DFT results

Formula  Space group  System  Theory  Result
cobalt copper gallium germanide (Co4CuGa9Ge2)  P2  (001)-oriented surface, NSP calculation  r²SCAN+rVV10  surface energy σ 1.34 J m⁻²
PbLa7GaAl7O24 (11-1) surface  P1  -  r2SCAN  surface energy σ 1.41 J m⁻²
LuWO4Br  P4/nmm  -  r2SCAN  formation energy -2.69 eV atom⁻¹
niobium oxide (Nb15O37)  Fmmm  -  r2SCAN  D_calc 4.49 g/cc; decomposition energy ΔE_d (compound minus competing phases) 12 meV per atom; cohesion energy 6.75 eV atom⁻¹; D(E_F) 0.07 per eV per atom
Ag3ZnO4  R-3m  -  DD-RSH-CAM with spin-orbit coupling  theoretical energy by which the lowest direct gap exceeds the band gap with the DD-RSH-CAM functional 0.59 eV
Sr3N2H4  R-3m  -  r²SCAN+rVV10  D_calc 3.75 g/cc; decomposition energy ΔE_d (compound minus competing phases) 42 meV per atom; cohesion energy 3.51 eV atom⁻¹
NaLa2S3  P-3m1  (0001) surface  r2SCAN  surface energy σ 0.48 J m⁻²
Si3P4 (010) surface  Pmn21  -  r2SCAN  ionization potential (IP) 5.45 eV